Simulation summary

When VPd2Pt in P4/mmm is calculated with revTPSS, the total magnetic moment per atom is 0.30 μB per atom.